Simulation summary

defect chalcopyrite CdAl2Te4, ε_biax = +3% in the (001) plane by RPBE+D3 → theoretical band gap 1.8 eV